The (100) surface of ZnHfN2 (Pna21) was studied in DFT-r2SCAN, where its surface energy per unit area equals 1.8 J/m^2.
A (110)-oriented surface of VMo4Si3 (I4/mcm) was studied in DFT-r2SCAN, where its surface energy per unit area equals 2.4 J/m^2.
Within DFT-r2SCAN, a (21-31)-oriented surface of Gd3ZnAlS7 (P6_3) is found to have a surface energy per unit area of 0.7 J/m^2.
Within DFT-r2SCAN, the (010) surface of Cu2InS3 (Cc) is found to have a surface energy per unit area of 0.5 J/m^2.
The (20-1) surface of Ca4YO(BO3)3 (Cm) was studied in DFT-r2SCAN, where its surface energy per unit area equals 0.8 J/m^2.
A (100)-oriented surface of NaAlTi3O8 (Cm) was studied in DFT-r2SCAN, where its surface energy per unit area equals 1.1 J/m^2.
The (01-15) surface of HgAlSbTe (R3m) was studied in r2SCAN+rVV10 (remark: may be polar), where its surface energy per unit area equals 0.5 J/m^2.
Within r2SCAN+rVV10, a (12-32)-oriented surface of In3AsSe3 (R3m) (remark: perhaps lowered by a distortion) is found to have a surface energy per unit area of 0.3 J/m^2.
Within r2SCAN+rVV10, a (102)-oriented surface of AgHg2AlTe4 (I-42m) is found to have a surface energy per unit area of 0.4 J/m^2.
Within DFT-r2SCAN, the (110) surface of A15 V3Si (Pm-3n) is found to have a surface energy per unit area of 2.6 J/m^2.
Within r2SCAN+rVV10, a (012)-oriented surface of SnS2 (P2_1/c) (remark: perhaps lowered by a distortion) is found to have a surface energy per unit area of 0.2 J/m^2.
Within r2SCAN+rVV10, a (110)-oriented surface of BaSi6N8 (Imm2) is found to have a surface energy per unit area of 2.1 J/m^2.
Within DFT-r2SCAN, a (101)-oriented surface of BeRh2O4 (Pnma) is found to have a surface energy per unit area of 2.0 J/m^2.
A (112)-oriented surface of Sr2PtAs2 (C2/m) was studied in DFT-r2SCAN, where its surface energy per unit area equals 0.6 J/m^2.
Within r2SCAN+rVV10, a (11-1)-oriented surface of Ag2SiS3 (Cc) is found to have a surface energy per unit area of 0.5 J/m^2.
A (001)-oriented surface of GeAsSe (Pnna) was studied in r2SCAN+rVV10, where its surface energy per unit area equals 0.1 J/m^2.